compound & theory & remark & shortest adatom–Ag bond length at the saddle point of the hop with the lowest activation energy [Å] & elevation above the unadsorbed surface's outermost atom at the activated state of the easiest hop [Å] & Bader charge at the saddle point of the lowest-barrier hop [e] & magnitude of the adatom's Hirshfeld spin moment at the transition state of the lowest-barrier hop [μ_B] \\
\hline
individual N atom on the (100) surface of Ag & r2SCAN+rVV10 & - & 2.03 & -0.38 & -0.95 & 0.00 \\
isolated Co atom adsorbed on Mo(110) covered by two pseudomorphic Ag overlayers & r2SCAN+rVV10 & a lower site may have been missed; probably depends on the cell's size; the added element's arrangement is assumed & 2.52 & 2.00 & 0.20 & 2.17 \\